Calculated properties

We ran rev-vdW-DF2 on a vacancy of Se in free-standing monolayer WSSe (Janus 2H) (remark: not checked against measurements) and found that its ΔE_f (q = 0, solid Se reference) is 2.39 eV.